Calculated properties

An O atom (bonded to 2 Ga and 1 Zn; 3.17 Å from the defect) at interstitial H (charge -1; as a hydroxyl; nearest metals Zn at 2.4 Å, Ga at 2.5 Å, Ga at 2.7 Å, Zn at 2.9 Å and Zn at 2.9 Å) in amorphous InGaZnO4 was studied in HSE06 on r2SCAN geometries (remark: such values missed their lab check; a learned potential made the glass; it may ionize in a larger cell; metals trap two of the electrons, and in HSE06 such forms are almost never as stable as charge +1), where its nuclear quadrupole coupling constant C_Q of ¹⁷O equals -4.30 MHz.